[rev-vdW-DF2//r2SCAN+rVV10] amorphous SiO2 surface with a Si-CH3 density of 4.1 nm⁻², reaction Ru(tmm)(CO)3 → RuC7H6O3(CH3)* (in which the surface's Si-C bond parts, with what it took from the surface in brackets; Ru(tmm)(CO)3 = tricarbonyl(trimethylenemethane)ruthenium), surface cell area 1.45 nm² (remark: not checked against measurements; may include the release of crowding strain; one patch of a glass that a learned potential made; the slab may have a lower form): ΔE, separated reactants → adsorbed products = 0.14 eV
[r²SCAN] F at the Σ3 (112)[1-10] symmetric tilt grain boundary in fcc Al, substituting on the most compressed Al site, one solute atom per 0.78 nm² (remark: this method missed its lab check; the solute relaxes over 1 Å off that site): segregation energy relative to a substitutional site in bulk Al (negative = favorable segregation) = -0.30 eV